DFT results

At the BEEF-vdW level, Ni3Co2 (space group No. 65) shows a density of states within about 0.2 eV of the Fermi energy of 1.260 states/eV per atom, a DOS spin polarization near EF of -75.81 % and a maximum local spin moment of 1.770 μ_B.
According to PBEsol, FrK2Ag3Sb2 (space group R-3m) has a density of 5.666 g/cm3, a ⟨dNN⟩ of 3.080 Å, a lattice parameter a of 6.215 Å, a c of 22.83 Å and a ⟨d⟩ from the K site to its 14 NNs of 3.746 Å.
According to MACE-MPA-0 (machine-learned potential), Fe2CoPt2Ni3 (space group Pmmm) (-0.75% uniaxial strain along [100]) has an energy relative to the unstrained structure of 0.450 meV/atom and a uniaxial normal stress (compression negative) of -1.516 GPa.
According to PET-OMat-S (machine-learned potential), ordered GaTeCl0.5Br0.5 (space group No. 1) (P1-type ordering) (remark: doubtful: it includes the strain energy of another functional's geometry) has a ΔE relative to the Cm configuration of -0.310 meV/atom.
At the r2SCAN level, ordered Hf0.5Zr0.5Pd6In (space group No. 139) shows a volume of 15.9 Å3/atom.
According to MEAM (force field), MoPd4 (space group No. 87) (biaxial ε∥ = +1%, (001) plane) has a volume of 14.9 Å3/atom.
According to PBEsol+SOC, Cr2BiTe6 (space group P-31m) (spins alternating (0001) planes) has a density of states within about 0.4 eV of the Fermi energy of 0.432 states/eV per atom, a maximum local spin moment of 2.820 μ_B, a largest orbital moment magnitude on any atom of 0.033 μ_B and an energy difference ΔE relative to the ferromagnetically initialised solution of -39.24 meV per Cr atom.
According to LDA, YPt2Si (space group No. 194) has a density of states within about 0.2 eV of the Fermi energy of 0.428 states/eV per atom.
According to MS2, Ca4BiTe2Br (space group Cmme) has a theoretical E_gap of 0.56 eV.
At the r2SCAN level, AgHgPS4 (space group No. 82) shows a volume of 24.5 Å3/atom.
According to r2SCAN, HfScRu (space group Pmmm) (-0.75% uniaxial strain along [010]) has a volume of 18.7 Å3/atom.
At the r²SCAN+D3(BJ) level, W2ReS4Se2 (space group No. 8) (under 4 GPa) shows a volume of 17.5 Å3/atom.